Computed values

- Si (Fd-3m), ordered As-for-Si substitution (1 per 32 Si sites), electrically neutral I-43m cell of Si31As, tensile test along [111], fully relaxed apart from the imposed strain: r2SCAN meta-GGA (remark: run without spin, though a magnetic state lies lower at the highest stress) lateral strain ε_lat normal to the plane containing the load axis and [1-10] at 15% longitudinal tensile strain -1.7 %, lateral strain ε_lat normal to the plane containing the load axis and [1-10] at 17.5% longitudinal tensile strain -1.8 %, lateral strain ε_lat normal to the plane containing the load axis and [1-10] at 18.2% longitudinal tensile strain -1.8 %, lateral strain ε_lat normal to the plane containing the load axis and [1-10] at 18.8% longitudinal tensile strain -1.8 %, lateral strain ε_lat normal to the plane containing the load axis and [1-10] at 19.4% longitudinal tensile strain -1.8 %, lateral strain ε_lat normal to the plane containing the load axis and [1-10] at 20% longitudinal tensile strain -1.8 %
- (100) surface of δ-ZnCl2, reaction Zn* + 2 Cl* + 2 NMe3(g) → Zn vacancy + ZnCl2(NMe3)2(g) at a top Zn atom (originally bonded to 4 Cl), simulation cell with a 1.82 nm² cross-section parallel to the surface: rev-vdW-DF2//r2SCAN+rVV10 (remark: not checked against measurements) energy change of the overall reaction per etched atom 0.33 eV
- H atom transfer from adsorbed CH3CHCHC to the Si-terminated Mo3Si(110) surface, leaving CH2CHCHC*: r2SCAN+rVV10//rev-vdW-DF2 (remark: the same calculation in rev-vdW-DF2 missed its lab check) forward activation barrier from the adsorbed reactant 1.25 eV
- La–Si co-doped polar o-phase HfO2 (Pca2_1) with La on 6.25% and Si on 3.12% of cation sites, compensated by vacancies on 1.56% of O sites, zero stress, one Hf29La2SiO63 special quasirandom structure (SQS): HSE06 hybrid DFT (remark: a more distorted form of the stress-free polar phase is lower) mean strain-clamped static permittivity, electronic plus ionic 22.5, static relative permittivity εr along the long axis a at constant strain 19.0, static dielectric tensor component ε22 at constant strain 24.5, κ along the polar axis c (static, fixed strain) 23.9
- NiSi (Pnma), vacancy-assisted copper migration, substitutional on the Ni site, paired with a Ni vacancy, b < a < c setting: RPBE on r2SCAN geometries (remark: the same calculation in r2SCAN missed its lab check) diffusion activation energy at constant vacancy concentration 2.14 eV
- GeSi3 (P-4m2), Mg on Ge's site, an ordered alloy: HSE06 hybrid DFT (remark: may be too deep; this method missed its lab check) ε(-1/0) − Ev 0.42 eV, Ec − ε(-1/0) 0.51 eV
- reaction GeF2(OH)(g) + e⁻ → GeF(OH)⁺(g) + F⁻(g) + e⁻: r2SCAN-D4//ωB97X-D3(BJ) (remark: not checked against measurements) thermochemical onset at 0 K 10.26 eV
- MoF6 adsorbed on the bare a-InGaZnO4 surface (a = amorphous), not dissociated, surface concentration 0.86E14 cm-2: HSE06-D3//r2SCAN+rVV10 (remark: not checked against measurements; partly dissociated, with a bond stretched by over 18%; one small patch, and a learned potential made the glass; a bond of the surface opens) binding energy to the surface (negative if bound) -2.57 eV
- monoclinic HfO2 (P21/c), Ru_i center, charge -1, spin 1/2, about C1 symmetry, nucleus: O with 3 Hf at 2.03 to 2.12 Å, 2.85 Å from the atom with the most spin: r2SCAN on HSE06 geometries (remark: this charge is never the stable one; in a test radical the isotropic part was over 25% off the all-electron value) Fermi contact hyperfine coupling a_iso of ¹⁷O -19.7 MHz, electron–nuclear dipolar coupling constant T for ¹⁷O (A∥ = A_iso + 2T) -6.48 MHz
- rocksalt-structured GaN with 4.17% of its cation sites taken by Ca and 2.08% by Ta, zero stress, one Ga45Ca2TaN48 special quasirandom structure (SQS): r2SCAN+rVV10 Q_Bader(Ga), mean 1.74 e, Q_Bader(Ta), mean 2.69 e, Q_Bader(Ca), mean 1.43 e, Q_Bader(N), mean -1.75 e
- gas-phase reaction Rh(acac)(chd) + H2 → RhH(chd) + Hacac, acac: acetylacetonato, chd: 1,3-cyclohexadiene: ωB97M(2)//PBE0-D3(BJ) (remark: not checked against measurements) enthalpy of reaction at 298 K 190.7 kJ mol⁻¹
- TaN (P-6m2), vacancy-assisted copper migration, substituting for Ta, as a complex with a vacant Ta site: RPBE on r2SCAN geometries (remark: not checked against measurements; activation energies built on it missed their lab check) migration barrier within the (001) plane 2.90 eV, Em (3D), upper bound 4.20 eV, highest transition-state energy among the impurity hops, referenced to the ground-state impurity–vacancy complex 1.03 eV
- gas-phase reaction Sn(OtBu)4 + NH3 → Sn(NH2)(OtBu)3 + tBuOH: transition-state theory on ωB97M-V//PBE0-D3(BJ) (remark: not checked against measurements; the saddle lies below the separated products; the barrier from the reactants' complex may be much higher) log10 of the effective first-order rate constant in s⁻¹ for 100 Pa of coreactant at 200 °C -1.9, log10 of the effective first-order rate constant in s⁻¹ for 100 Pa of coreactant at 300 °C -1.2, log10 of the effective first-order rate constant in s⁻¹ for 100 Pa of coreactant at 400 °C -0.6
- 4H-SiC, Co_Si center, 4H polytype, charge -1, spin 2, on the hexagonal site of Si, about Cs symmetry, nucleus: C with 4 Si at 1.87 to 1.89 Å, 4.75 Å from the atom with the most spin, mean of 4 alike: HSE06 hybrid DFT (remark: the ground state is unsure) ¹³C isotropic hyperfine parameter a_iso 1.80 MHz, ¹³C anisotropic hyperfine parameter b (A∥ = a + 2b) 0.63 MHz, Voronoi spin population of the atom 0.017 electrons, s-projected spin magnetization within the atom's PAW sphere 0.001 electrons, PAW-sphere p spin population of the atom 0.010 electrons
- reaction Mo((CH3)3CN)2(N(CH3)2)2* → Mo((CH3)3CN)(N(CH3)2)2* + (CH3)3CN* on Mo(110) precovered with 9.1 O per nm², 1.75 nm² of surface per periodic cell: rev-vdW-DF2 (remark: this method missed its lab check on clean surfaces' barriers; the layer rearranges into a higher form than its reference, and a lower one may exist) forward activation barrier from the adsorbed reactant 0.41 eV
- near-interface Si dangling bond with three C back-bonds at nitrided SiO2 on polar-face 4H-SiC, 0.7 Å into the 4H-SiC from interface 1, the Si face, (0001), of 4H-SiC against nitrided SiO2, total charge +1, reaction: Si-H + H in a bond of the channel → bare Si + H2: HSE06 hybrid DFT (remark: one path at one site in one model; the bonds that change differ from those named; this method missed its lab check) energy of the initial state relative to the neutral dangling bond alone, H2 in the gas and a hole at the valence edge of 4H-SiC -1.20 eV, energy of the transition state relative to the neutral dangling bond alone, H2 in the gas and a hole at the valence edge of 4H-SiC -0.56 eV, energy of the final state relative to the neutral dangling bond alone, H2 in the gas and a hole at the valence edge of 4H-SiC -1.67 eV
- bare rutile SnO2(110), reaction Sn* + Hhfac(g) → Sn(hfac)* + H* (on O) at a top Sn atom (originally bonded to 5 O), 1.29 nm² cell: RPBE//r2SCAN+rVV10 (remark: not checked against measurements; sensitive to the slab's thickness) reaction energy of the ligand's uptake -0.92 eV
- gas-phase silylation RuCp2 + SiH4 → Ru(SiH3)Cp + CpH: ωB97M-V//ωB97X-D3(BJ) (remark: not checked against measurements) relative enthalpy ΔH of the singlet TS in step 2 of 2 at 298 K (separated reactants as zero) 157.4 kJ mol⁻¹
- bare Ru(0001), band of the antisymmetric N-C stretch of CH3 bonded to N (mixed with the skeletal bend at Hf bonded to three N and three Ru; one mode per cell) at the reacting site after the step Hf(NMe2)4 → Hf(NMe2)3* + NMe2*, 1.0 nm² cell: DFT (PBEsol) (remark: such values missed their lab check in r2SCAN+rVV10; the product may have lower forms) harm. freq. 1173 cm^-1
- gaseous PtO(OH)2, name: dihydroxooxoplatinum: CCSD(T)//ωB97X-D3(BJ) (remark: not checked against measurements) vertical ionization energy 9.58 eV, adiabatic ionisation energy 9.48 eV, EA_v 1.32 eV, adiabatic electron affinity 2.68 eV, E(neutral) − E(anion) at the anion's equilibrium geometry 3.61 eV
- the gas-phase dissociative electron attachment e⁻ + CH2(SiMe3)2 → (CH3)2SiCH2Si(CH3)3⁻ + CH3, parent molecule: bis(trimethylsilyl)methane: r2SCAN-D4//ωB97X-D3(BJ) (remark: not checked against measurements) thermochemical onset at 0 K 2.74 eV
- dissociation of adsorbed SiHCH3 into adsorbed SiCH3 and an adsorbed H atom on Si-terminated PtSi(011) (axes b < a < c): rev-vdW-DF2 (remark: this method missed its lab check) forward activation barrier from the adsorbed reactant 0.39 eV
- zinc-blende AlAs, F_As center, charge state +2, off-center F, free-carrier scattering neglected, defect concentration 1×10²⁰ cm⁻³: PBEsol (partly with r2SCAN force constants) + T-matrix and Boltzmann transport (remark: the same calculation in r2SCAN missed its lab check on dopants that give free carriers; the defect's scattering is probably a little low) lattice thermal conductivity at 300 K with a boundary scattering length of 20 nm 4.97 W/m·K, lattice thermal conductivity at 300 K with a boundary scattering length of 100 nm 8.57 W/m·K, lattice thermal conductivity at 300 K with a boundary scattering length of 1000 nm 13.8 W/m·K
- dissociative (e,2e) reaction of gas-phase CF3CHFCHF2 leading to neutral CF3CHFCHF and the F⁺ ion, parent molecule: 1,1,1,2,3,3-hexafluoropropane: ωB97M-V//ωB97X-D3(BJ) thermochemical onset at 0 K 22.42 eV